Simulation summary

band alignment (HSE06, as a correction to r2SCAN+rVV10) gives the (0001) surface of PbCu2GeS4 in P3121 (against: CdTe) a ΔEc relative to CdTe (HSE06, most stable surface) of 1.07 eV, a VBO for holes coming from CdTe (HSE06, most stable face) of -0.6 eV and a barrier height min(Φe, Φh) from CdTe at the HSE06 level of -0.60 eV.
band alignment (HSE06, as a correction to r2SCAN+rVV10) predicts that the HgCa2Br6 (0001) surface in R-3, No. 148 (against: CdTe) has a ΔEc relative to CdTe (HSE06, most stable surface) of -0.41 eV, a VBO for holes coming from CdTe (HSE06, most stable face) of 2.23 eV and a barrier height min(Φe, Φh) from CdTe at the HSE06 level of -0.41 eV.